DFT results

NbSiC2 (space group P3m1); DFT-PBEsol; ρ: 4.968 g/cm³; avg. NN distance rNN: 1.957 Å; unit-cell parameter a: 3.201 Å; c-axis length: 16.38 Å; mean bond length between the Nb site and its 4 nearest neighbours: 2.061 Å
RhBiO2S (space group P4mm); DFT-PBE; ρ: 7.583 g/cm³; avg. NN distance rNN: 2.160 Å; unit-cell parameter a: 3.976 Å; c-axis length: 5.208 Å; mean bond length between the Rh site and its 5 nearest neighbours: 2.082 Å
AlNbHfC (space group P63mc); DFT-PBE; ρ: 8.284 g/cm³; avg. NN distance rNN: 2.386 Å
Ti4S7Se (space group R3m); DFT-PBE; ρ: 3.397 g/cm³; avg. NN distance rNN: 2.406 Å; unit-cell parameter a: 7.021 Å; c-axis length: 17.00 Å; mean bond length between the Ti site and its 6 nearest neighbours: 2.453 Å
CoAl2O4 (space group Fd-3m), +2.4% biaxial strain in the (001) plane; DFT-PBEsol; ρ: 4.359 g/cm³; avg. NN distance rNN: 1.909 Å; min. O–1NN distance: 1.900 Å; longest center-to-vertex distance in the O coordination polyhedron: 1.962 Å; perpendicular strain ε⊥ along the (001) normal: -2.690 %; vs measured: unstrained CoAl2O4 (spinel, Fd-3m): density 4.44 g/cm³ (X-ray density)
ZrSiC2 (space group P63mc); DFT-PBEsol; ρ: 4.508 g/cm³; avg. NN distance rNN: 1.951 Å; unit-cell parameter a: 3.355 Å; c-axis length: 10.83 Å; mean bond length between the Zr site and its 4 nearest neighbours: 2.135 Å
galena (PbS); DFT-PBE; ρ: 7.330 g/cm³; avg. NN distance rNN: 3.004 Å; unit-cell parameter a: 6.008 Å; mean bond length between the Pb site and its 6 nearest neighbours: 3.004 Å; vs measured: density 7.6 g/cm³ (cubic, 298 K), a = 5.91 Å (rock-salt, 298 K)
L21 SnMgNi2; DFT-PBEsol; ρ: 7.647 g/cm³; avg. NN distance rNN: 2.638 Å; unit-cell parameter a: 6.093 Å; mean bond length between the Mg site and its 8 nearest neighbours: 2.638 Å; vs measured: a = 6.097 Å (D0_3)
YAlGa (space group Cmcm); DFT-PBEsol; ρ: 5.073 g/cm³; avg. NN distance rNN: 2.777 Å; unit-cell parameter a: 4.027 Å; b-axis lattice constant: 10.47 Å; c-axis length: 5.764 Å; mean bond length between the Ga site and its 9 nearest neighbours: 2.871 Å
Al2Ga2YN5 (space group Cm); DFT-PBE; ρ: 5.568 g/cm³; avg. NN distance rNN: 2.038 Å; unit-cell parameter a: 10.09 Å; b-axis lattice constant: 3.038 Å; c-axis length: 7.633 Å; cell angle beta (conventional cell): 116.1 °
Al2Ga3PSb4 (space group Imm2); DFT-PBEsol; ρ: 4.809 g/cm³; avg. NN distance rNN: 2.578 Å; unit-cell parameter a: 4.244 Å; b-axis lattice constant: 4.249 Å; c-axis length: 29.91 Å; mean bond length between the P site and its 4 nearest neighbours: 2.459 Å
Th3Si2 (space group P4/mbm); DFT-r2SCAN; ρ: 9.713 g/cm³; avg. NN distance rNN: 2.874 Å; unit-cell parameter a: 7.855 Å; c-axis length: 4.169 Å; mean distance between the Si site and its first-shell neighbors: 2.498 Å; vs measured: density 9.8 g/cm³ (D5a, calculated from lattice constants, X-ray), a = 7.841, c = 4.166 Å (tetragonal)
hexagonal close-packed Li; DFT-PBEsol; ρ: 0.570 g/cm³; avg. NN distance rNN: 3.057 Å; unit-cell parameter a: 3.060 Å; c-axis length: 4.990 Å; shortest distance between lithium and a neighbouring atom: 3.057 Å; vs measured: density 0.544 g/cm³ (hcp, 78 K, X-ray diffraction), a = 3.103 Å (hcp, 78 K, X-ray diffraction)
NaVO2 (space group R-3m); DFT-PBEsol (remark: not the ground state); ρ: 4.309 g/cm³; avg. NN distance rNN: 2.107 Å; unit-cell parameter a: 2.956 Å; c-axis length: 16.18 Å; mean bond length between the O site and its 3 nearest neighbours: 2.029 Å; vs measured: a = 3.01, c = 16.07 Å (α-NaFeO2 type, approximate, recalculated lattice parameters)
BiFeO3 (space group Pm-3m); DFT-PBEsol; ρ: 9.379 g/cm³; avg. NN distance rNN: 2.064 Å; unit-cell parameter a: 3.812 Å; mean bond length between the Fe site and its 6 nearest neighbours: 1.906 Å; vs measured: BiFeO3 (R3c): density 8.31 g/cm³ (polycrystal, pycnometer)
Rb2BrCl (space group P4/mmm); DFT-PBEsol; ρ: 3.751 g/cm³; avg. NN distance rNN: 3.453 Å; unit-cell parameter a: 5.636 Å; c-axis length: 3.990 Å; mean bond length between the Rb site and its 8 nearest neighbours: 3.453 Å